First-principles data

| Crystal | Case | Functional | Remark | Result |
|---|---|---|---|---|
| bare TiN(100) slab | reaction Ru(EtCp)2 → C14H17Ru* + H* (by C-H scission, on the surface's metal atoms; Ru(EtCp)2 = bis(ethylcyclopentadienyl)ruthenium) at a full inhibitor layer of ethanol (bound by EtOH → C2H5O* + ½ H2; 6.7 per nm²), at a gas pressure of 10 Pa, in a 1.78 nm² simulation cell | transition-state theory on rev-vdW-DF2//r²SCAN+rVV10 | not checked against measurements; no saddle was found; the products lie above the transition state; with estimated vibrations | log10 of the reaction probability per collision (250 °C) -23.9 |
| a-SiO2 (4.1 OH/nm²) | reaction O-H* + Hf(NEtMe)4 → O-Hf(NEtMe)3* + HNEtMe (with further changes of bonds; Hf(NEtMe)4 = tetrakis(ethylmethylamido)hafnium), at a gas pressure of 10 Pa, in a 1.45 nm² simulation cell | transition-state theory on rev-vdW-DF2//r²SCAN+rVV10 | this method missed its lab check on sticking probabilities; an upper limit; no saddle was found; one patch of a glass that a learned potential made; the slab has a lower form | log10 of the reaction probability per collision (250 °C) 0.0 |
| clean (110) facet of Mo | reaction MoOCl4 → MoOCl3* + Cl* at a full inhibitor layer of (dimethylamino)trimethylsilane (bound by SiMe3(NMe2) → SiC5H14N* + ½ H2; 2.0 per nm²), at a gas pressure of 10 Pa, in a 1.54 nm² simulation cell | transition-state theory on optB88-vdW//r²SCAN+rVV10 | not checked against measurements; an upper limit; the inhibitors move aside, over an unknown barrier; with estimated vibrations | log10 of the reaction probability per collision (400 °C) 0.0 |
| clean (110) facet of W | reaction Mo(C6H6)2 → C12H11Mo* + H* (by C-H scission) at a full inhibitor layer of aniline (bound by aniline → C6H6N* + ½ H2; 2.0 per nm²), less one molecule per cell,, at a gas pressure of 10 Pa, in a 1.48 nm² simulation cell | transition-state theory on rev-vdW-DF2//r²SCAN+rVV10 | not checked against measurements; a structure isn't fully relaxed; an unconfirmed saddle; with estimated vibrations | log10 of the reaction probability per collision (250 °C) 0.0 |
| clean (0001) facet of Ru | reaction Al(iBu)3 → AlC4H9* + C4H9* + C4H9* (in which further bonds part too; Al(iBu)3 = triisobutylaluminium), at a gas pressure of 10 Pa, in a 1.57 nm² simulation cell | transition-state theory on r²SCAN+rVV10 | this method missed its lab check on sticking probabilities; an upper limit; no saddle was found | log10 of the reaction probability per collision (250 °C) 0.0 |